Computed values

GGA-PBE run on cubic disodium sulfide, (111) surface plane, 15.1 Å thick film finished: computed direct gap E_g,dir = 2.438 eV
vdW-DF-cx run on orthorhombic Al4NiPt2Co [Amm2], neutral Co vacancy defect (Vac_{Co}), +1.5% biaxial strain in the (001) plane of the ordered structure, 32-atom supercell finished: electronic density of states near the Fermi level (within about 0.4 eV) = 0.451 states/eV per atom, spin polarization P close to the Fermi level = -1.27 %, total spin moment m_s of the cell = 0.617 μ_B, largest atomic spin magnetic moment = 0.322 μ_B
GGA-PBEsol run on triclinic In4B2As5P [P1] finished: nearest-neighbor distance averaged over P atoms = 1.953 Å
r2SCAN+rVV10 run on cubic MnNa6Cl8 [Fm-3m], neutral Na vacancy defect (Vac_{Na}), 30-atom simulation cell finished: total spin moment m_s of the cell = 9 μ_B, largest atomic spin magnetic moment = 4.050 μ_B
PET-OMat-S (machine-learned potential) run on rhombohedral Al2In3AsSb4 [R3m], (11-20) surface plane, 4.4 Å thick film finished: specific surface energy = 0.32 J m⁻²
DFT-LDA run on orthorhombic VTiS2 [Pmc21], (010) surface plane, 17.4 Å thick film (remark: doubtful: it includes the strain energy of another functional's geometry) finished: specific surface energy = 1.98 J m⁻²
r²SCAN run on Al2Cu2Pt, (001) thin film, ~13 Å slab cut parallel to {110} of the tetragonal parent structure, with Co occupying the outermost Cu sites finished: net magnetization = 0.21 μB per atom
PET-OMat-S+D3(BJ) (machine-learned potential) run on tetragonal Sn4SiC4Ge [I-4] finished: bulk modulus B = 113 GPa
PET-OMAD-S (machine-learned potential) run on monoclinic ZnCd4SeS4 [Cm] finished: mean atomic volume = 24.1 A^3/atom
vdW-DF-cx run on rhombohedral nickel monoxide [R-3m], neutral Ni vacancy defect (Vac_{Ni}), 28-atom simulation cell finished: total spin moment m_s of the cell = 0.000 μ_B, largest atomic spin magnetic moment = 1.272 μ_B
GGA-PBE run on tetragonal calcium difluoride [P42/mnm] finished: cell length a = 5.235 Å, unit-cell parameter c = 3.584 Å, ρ_calc = 2.639 g/cc, average distance from each atom to its closest neighbor = 2.274 Å, Ca–neighbour distance averaged over the 6 closest atoms = 2.286 Å; vs experiment: CaF2 (Fm-3m): density = 3.179 g/cm³ (298 K, given as specific gravity)
GGA-PBEsol run on orthorhombic stannous sulfide [Pnma], (010) surface plane, 4.0 Å thick film finished: ionization potential (IP) = 5.19 eV; vs experiment: SnS (Pnma): ionisation energy = 4.71 eV (single crystal, 300 K, XPS)